Simulation summary

formula  symmetry  system  experiment  method  remark  ionization potential [eV]
MgZnO2  R3m, No. 160  (11-20) face, 9.8 Å film  -  LDA  -  5.97
ScGeBiTe4  -  two-dimensional (2D) nanosheet  -  LAK  doubtful  5.91
β-Si3N4  -  (0001) face, 5.9 Å film  -  HSEsol  -  7.05
ZrSSe  P3m1  sheet, 2 layers  -  vdW-DF-C09  doubtful  5.62
rutile CrO2  -  (001) face, 5.8 Å film  -  r2SCAN  -  6.74
Ba2SnO4  -  thin film exposing the (001) face, about 13 Å thick, with Pb for the outermost Ba  -  WC  -  5.18
wurtzite AlAs  P6_3mc, No. 186  (11-20) face, 8.0 Å film  AlAs (F-43m): ionisation energy = 6 eV  PBEsol  -  5.54
tetragonal BiOBr  P4/nmm  sheet, 2 layers  BiOBr (P4/nmm): ionisation energy = 5.94 eV (as-prepared powder, UPS)  optB86b-vdW  -  7.27